DFT results

We ran DFT (r2SCAN) on TiMnAs (P-62m) and found that its number of 3d electrons per titanium atom in filled states is 3.1, its occupied Ti 3d band center relative to the Fermi level is -1.95 eV, its number of 3d electrons per manganese atom in filled states is 5.8, its occupied Mn 3d band center relative to the Fermi level is -2.48 eV, its number of 4s electrons per arsenic atom in filled states is 1.5 and its occupied As 4s band center relative to the Fermi level is -12.48 eV.
We ran r2SCAN+rVV10 on NpPuBr5 (P21/m) and found that its number of 6d electrons per neptunium atom in filled states is 1.8, its number of 5f electrons per neptunium atom in filled states is 4.3, its mean energy of the filled neptunium 5f states measured from the valence band edge is -1.24 eV, its number of 6d electrons per plutonium atom in filled states is 1.7, its number of 5f electrons per plutonium atom in filled states is 5.6 and its mean energy of the filled plutonium 5f states measured from the valence band edge is -0.70 eV.